Simulation summary

According to Meep, on r²SCAN with the gap of HSE06, the calcium platinum oxide CaPt3O6 [Cmmm] (gap: HSE06, wavelength: 193, period: 100, width: 30, height: 150) has a wire grid's extinction ratio at 193 nm of 35.6 dB and a wire grid's transmittance at 193 nm of 27 %.
At the r²SCAN+rVV10 level, LiDy4MgHfTaO12 [P-1] shows a bulk modulus of 149 GPa.
According to r²SCAN+U, with independent particles, the zirconium titanium oxide ZrTi2O3 [P-62m] has a film's extinction coefficient k at 365 nm of 2.21 and a film's refractive index n at 365 nm of 2.06.
According to rev-vdW-DF2, Rb6PtGe2O2S6 [P-1] has a density of 3.83 g/cm³ and an energy above competing phases of 38 meV/atom.
At the r²SCAN+rVV10 level, the silver scandium sulfide AgScS2 [P3m1] shows a calculated least direct gap of 2.25 eV.
According to DD-r²SCANH with spin-orbit coupling, Ga2GeO5 [Imm2] has an excess of the least direct gap over the band gap by DD-r2SCANH of 0.00 eV.
According to PBEsol, the titanium vanadium boride TiV3B4 [Pmm2] has a formation energy of -0.90 eV per atom.
According to r²SCAN+rVV10, with PBEsol's ε∞, LaO(O2) [Cmcm] has a highest vibration at Γ, with the longitudinal shift of 1228 cm⁻¹ and a total width of the hyperbolic ranges of 359 cm⁻¹.
According to r2SCAN, the yttrium titanium ruthenium oxide YTiRuO6 [P21/m] has a density of 4.88 g/cm³, an energy above competing phases of 36 meV/atom and a cohesive energy of 6.18 eV/atom.
According to r2SCAN, Ca2SmRh [P3m1] has a density of 4.11 g/cm³, an energy above competing phases of 102 meV/atom and a states at Fermi level of 0.69 per eV per atom.
At the r2SCAN level, RbMoSbO6 [Ima2] shows a density of 4.81 g/cm³, an energy above competing phases of -22 meV/atom and a cohesive energy of 4.85 eV/atom.
According to r²SCAN, with independent particles, MnNi4Be3 [P4/mmm] has a film's extinction coefficient k at 193 nm of 1.76, a film's refractive index n at 193 nm of 1.28 and a thickness for an optical density of 3 at 193 nm of 63 nm.